DFT results

Formula, Space group, System, Method, Remark, Result
Ga8IrLa4Mg2Rh5, Fmm2, -, r²SCAN, -, formation energy -0.74 eV atom⁻¹
CrNiP, Pnma, -, GGA-PBEsol, not the ground state, mean density of states in a window of roughly ±0.4 eV centred on EF 0.919 states/eV per atom; spin polarization near the Fermi level 12.98 %; largest local magnetic moment (spin contribution) 1.195 μB
CdMgO4Zn2, R3m, "Bi substitutional on Cd (Bi_Cd), 1/4 substitution", GGA-PBEsol, doubtful, total spin moment ms of the cell 0.132 μB; largest local magnetic moment (spin contribution) 0.009 μB
CsFeMo2O8, P-3, "neutral O vacancy (V_O) (4-fold site), 36-atom supercell", AM05, not the ground state, calculated E_LUMO − E_HOMO 0.000 eV
Pb3SSnTe3, Cm, -, HSE, -, calculated energy gap 0.93 eV
Sc3AuAl2, -, "(110) film, about 10 Å thick, with Ga for the outermost Al", GGA-PBEsol, -, mean density of states in a window of roughly ±0.2 eV centred on EF 0.934 states/eV per atom
KLiS (11-20), P6_3/mmc, slab thickness = 10.4 Å, r²SCAN, -, valence band maximum below the vacuum level 4.44 eV
CdCl6SbTl, P312, -, TASK, doubtful, effective mass of electrons 1.64 m0
Ga2Se5, I4/m, "Zn substitutional on Ga (Zn_Ga), 1/8 substitution", LDA, -, calculated largest eigenvalue gap in the neighborhood of the Fermi level 1.642 eV; calculated E_LUMO − E_HOMO 0.000 eV
AgBa2Si (11-20), R3m, slab thickness = 6.8 Å, HSEsol, -, calculated energy gap 0.00 eV
AgCeGe (11-20), P6_3mc, slab thickness = 4.5 Å, GGA-PBEsol, -, magnetic moment 0.30 μ_B/atom
Ca3H2Pb (110), Cmcm, slab thickness = 20.8 Å, LDA, -, conduction band minimum below the vacuum level 3.02 eV
Pt5Se7Te3, P3m1, "neutral Pt vacancy (V_Pt) (site 2 of 5), 45-atom supercell", r2SCAN+D3(BJ), -, average outward movement of the atoms coordinating the defect site 0.099 angstrom; largest atomic shift in the host crystal 0.203 angstrom
CoCuP2Sr2, P-6m2, "neutral P antisite on the Cu site (P_Cu), 24-atom supercell", GGA-PBEsol, -, mean density of states in a window of roughly ±0.4 eV centred on EF 0.602 states/eV per atom; spin polarization near the Fermi level -19.88 %; largest local magnetic moment (spin contribution) 0.697 μB
In3La3Pt2Rh, P-62m, -, r2SCAN+SOC, doubtful: it includes the strain energy of another functional's geometry, formation energy -1.01 eV atom⁻¹
rhombohedral LaAlO3, R-3c, "Ru substituting for Al, 25% Ru", PBEsol+SOC, -, total spin moment ms of the cell 0.967 μB; largest local magnetic moment (spin contribution) 0.683 μB; magnitude of the largest atomic orbital magnetic moment 0.123 μB
Ba4TeI4, C2/m, "(110) surface, 9.2 Å film", HISS+SOC, -, calculated direct band gap 0.232 eV
AgIn2Sn2, I4mm, -, vdW-DF3-opt2, -, mean density of states in a window of roughly ±0.2 eV centred on EF 0.451 states/eV per atom
Se2Te4W3, P3m1, "N substitutional on Se (N_Se) (site 2 of 2), 1/8 substitution", MACE-MPA-0 (machine-learned potential), doubtful: it includes the strain energy of another functional's geometry, substitution energy E_sub 1.79 eV
CdS2Te2Zn3 (11-20), P3m1, slab thickness = 10.3 Å, HSE, -, average nearest-neighbor distance 2.450 angstrom; geometric slab thickness excluding atomic radii 9.114 angstrom; shortest nearest-neighbor distance 2.258 angstrom
MgO9Sr3V2, P-3m1, "Mo substitutional on vanadium (Mo_V), 1/6 substitution", SCAN0, doubtful, calculated largest eigenvalue gap in the neighborhood of the Fermi level 1.780 eV; calculated E_LUMO − E_HOMO 1.780 eV
AgCaPt4, F-43m, -, r2SCAN+SOC, doubtful, mean density of states in a window of roughly ±0.4 eV centred on EF 0.495 states/eV per atom
CuAl6, I4/mmm, "Ag substituting for Cu, 1 in 5", r²SCAN, -, substitution energy E_sub 0.61 eV
Mo6Nb3W (100), P2_1/m, slab thickness = 15.0 Å, r2SCAN+SOC, -, mean density of states in a window of roughly ±0.2 eV centred on EF 0.657 states/eV per atom
Pt6RhRu, P4/mmm, "neutral Ru vacancy (V_Ru), 32-atom supercell", r²SCAN, -, average outward movement of the atoms coordinating the defect site -0.029 angstrom; largest atomic shift in the host crystal 0.047 angstrom
K2SrZn2S4, C2/m, "Se substituting for S (3-fold site), 1 in 24", r2SCAN+D3(BJ), doubtful: it includes the strain energy of another functional's geometry, substitution energy E_sub 0.25 eV
AgCuAl4, P3m1, -, OFR2, -, mean density of states in a window of roughly ±0.4 eV centred on EF 0.314 states/eV per atom
CuIn4Pt2 (10-11), R-3m, slab thickness = 3.7 Å, GGA-PBEsol, -, mean density of states in a window of roughly ±0.2 eV centred on EF 0.528 states/eV per atom
FeZn2 (110), I4/mmm, slab thickness = 9.1 Å, MACE-MPA-0 (machine-learned potential), -, γ_surf 1.21 J m⁻²
Ni2HfGe2, P4/nmm, "(100) surface, 5.6 Å film", LDA, -, calculated energy gap 0.00 eV
CuSbTe (110), Pnma, slab thickness = 8.2 Å, GGA-PBEsol, -, average nearest-neighbor distance 2.516 angstrom; geometric slab thickness excluding atomic radii 7.009 angstrom; shortest nearest-neighbor distance 2.454 angstrom
Al6Au2Pd (100), Immm, slab thickness = 4.2 Å, r²SCAN, -, mean density of states in a window of roughly ±0.2 eV centred on EF 0.540 states/eV per atom